Computed values

CdTe in F-43m, cleavage on the (100) plane, cut between atomic planes 1.64 Å apart, with Te outermost on one side and Cd on the other by DFT-r2SCAN (remark: may depend on the slab's thickness) => largest atomic magnetic moment (rigidly separated, far apart) 0.45 μB
Co(CH₂CHCH₂)(CO)₃ adsorbed on Cl-precovered (8.1 nm⁻²) Si-terminated CoSi₂(111), periodic surface cell of 1.49 square nanometres by rev-vdW-DF2 (remark: this method missed its lab check on clean surfaces; the surface itself rearranges) => adsorption energy (negative if bound) -0.42 eV, change in adsorption energy from the clean surface (positive if weaker) 0.14 eV
clean Ir(111) surface, surface Ir atom (bonded to H and 9 Ir, and to Si of the adsorbate; 0.1 Å above the adsorbate-free surface's top heavy atom; one of 3 alike) beside the adsorbed product of the step SiH3* → SiH2* + H* (earlier: SiH4 dissociates at its bond to H), at a coverage of 0.98/nm² by PBEsol ΔSCF on r2SCAN+rVV10 geometries (remark: its lab check passed, but had no case like this; one H had left the Si atom beforehand, which the equation doesn't show; the product may have lower forms) => core-level Ir 4f7/2 binding energy (from the Fermi level, calibrated to one measured line) 60.48 eV, core-level Ir 4f7/2 binding-energy shift (relative to the substrate's own line) -0.33 eV
Ga-Zn-O in the amorphous phase (Ga:Zn at. ratio 5:1), Ga atom (bonded to 4 O at 1.83 to 1.84 Å), defect-free quenched configuration #6 by DFT-r2SCAN (remark: such values missed their lab check; a learned potential made the glass) => quadrupole coupling C_Q of ⁷¹Ga 11.9 MHz, field-gradient asymmetry η 0.65
rutile SnO₂ in P4₂/mnm, No. 136, Ag substitutional on Sn (AgSn), charge -1, spin 1, about D2h symmetry, nucleus: Sn with 6 O at 2.06 to 2.07 Å, 5.86 Å from the atom with the most spin, mean of 12 alike by PBEsol on HSE06 geometries => net spin on the atom (in its Voronoi cell) 0.000 electrons
amorphous In-Ga-Zn-O (In:Ga:Zn = 2:3:1), O atom (neighbours Ga at 1.83 Å (which has 4 O), Ga at 1.88 Å (4 O), In at 2.12 Å (5 O)), defect-free quenched configuration #7 by DFT-r2SCAN (remark: not checked against measurements; a learned potential made the glass) => initial-state O 1s binding-energy shift (relative to its element's mean in the defect-free film) 0.10 eV
amorphous Ta₂O₅ with 4.7 OH groups/nm², surface O atom (bonded to 2 Ta; accepting an H bond from N; 1.9 Å below the adsorbate-free surface's top heavy atom) beside reacted Hf(NMe2)4 (turned into C8H26HfN4 (with H2 from the slab, on O)), at a coverage of 0.79/nm² by r2SCAN+rVV10 (remark: one small patch, and a learned potential made the glass; the surface is metastable, as it has a lower form; other products may be lower) => shortest bond length O-Ta 1.92 Å, longest bond length O-Ta 1.95 Å, hydrogen-bond length from H to its acceptor (accepted from N) 2.05 Å
hydroxylated α-quartz SiO₂(0001) with 9.7 geminal silanols per nm², etch step (*O)SiF3 + HF(g) + iPrOH(g) → *OH + CH3(CH(CH3)(OH))(g) + SiF4(g) (HF breaking the last Si-O back bond, with iPrOH as the proton's relay; once the site has reacted with 1 HF), in-plane supercell area: 1.44 nm2 by RPBE//r2SCAN+rVV10 (remark: not checked against measurements) => co-adsorption energy of both molecules before reaction (negative if bound) -0.62 eV, reaction energy (from the separated reactants to the separated products) -1.08 eV, reaction energy (from the separated reactants to the adsorbed products, before desorption) -0.08 eV, desorption energy of both gaseous products -1.00 eV
short-circuited Pt(001)/BaTiO₃(001)/Pt(001) capacitor with a tetragonal P4mm film, 17 cation planes thick, ending in BaO, fcc Pt strained to fit the film, abrupt single-domain model, with Ca in place of all the outermost cations at its top interface, polarized away from the top interface, reached by spontaneous reversal from the opposite polarity by PBEsol on r2SCAN+rVV10 geometries (remark: not checked against measurements) => shift of the top interface's electron barrier from the stoichiometric interface's (with the stoichiometric capacitor polarized the opposite way) -0.10 eV
hydroxylated α-Al₂O₃(0001) surface with 15.3 bridging OH groups per nm², surface O atom (bonded to H and 2 Al, and to Al of the adsorbate; donating 2 H bonds to O; 0.1 Å above the adsorbate-free surface's top heavy atom) beside intact adsorbed Al(OMe)3, at a coverage of 0.73/nm² by HSE06 ΔSCF on r2SCAN+rVV10 geometries (remark: its lab check passed, but had no case like this) => core-level O 1s binding energy (from the vacuum level of the adsorbate-free surface, calibrated to one measured line) 536.75 eV, core-level O 1s binding-energy shift (relative to the substrate's own line) 2.59 eV
single Au atom adsorbed on V(110) by transition-state theory on PBEsol (remark: the same calculation in r2SCAN+rVV10 missed its lab check on barriers) => rate per path of hopping in the easiest direction (25 °C) 9e+06 s⁻¹, rate per path of hopping in the easiest direction (100 °C) 9.3e+07 s⁻¹, rate per path of hopping in the easiest direction (250 °C) 1.3e+09 s⁻¹, rate per path of hopping in the easiest direction (400 °C) 5.9e+09 s⁻¹
bare Cu(100), P atom (bonded to 3 H, and to Cu of the surface) of intact adsorbed PH3, coverage 0.99 per nm² by r2SCAN+rVV10 => bond length P-H 1.41 Å, bond length P-Cu (to the surface) 2.22 Å, height above the adsorbate-free surface's top heavy atom 2.3 Å